Calculated properties

Crystal, Space group, Case, Method, Remark, Result
trigonal Mo₂TaN₃, P3̄1m, "neutral vacancy on the molybdenum sublattice (V_Mo) (site 1 of 3), cell size N_atoms = 36", r2SCAN+SOC, "doubtful: the average over energy may be far from the value at the Fermi level itself, and can even change the other way", average DOS within approximately ±0.4 eV of the Fermi level 0.344 states/eV per atom
Au4GeBi2, P21/m, -, PBEsol, -, unit-cell edge length a 6.710 angstrom; b lattice parameter 6.145 angstrom; length of lattice vector c 7.622 angstrom
monoclinic Au₂Ir₂Rh₃RuMg₈, Pm, -, PET-OMAD-S (machine-learned potential), -, average volume per atom 15 Å³/atom
Na2ThAs2, P-3m1, "(10-11) surface, 6.9 Å film", HSE06, -, surface formation energy 1.1 J m⁻²
FeNiCu2, P4mm, "(110) surface, 3.5 Å film", PBEsol, -, surface formation energy 2.2 J m⁻²
LiBrF4, I-4, "S substituting for Br, 12.5% S", PBEsol, -, net spin magnetisation per cell 1 Bohr magnetons; maximum local spin moment 0.337 Bohr magnetons
rhombohedral InAgSe₂, R3̄m, "substitutional lead impurity at the indium site (Pb_In), on 1 of 7 sublattice sites", OFR2, doubtful: it includes the strain energy of another functional's geometry, substitution energy E_sub 0.2 eV
Ni9ZnSi2, P4/mmm, "neutral Ni-on-Si antisite, 48-atom cell, from the pure elements", r2SCAN, -, formation energy E_f 2.1 eV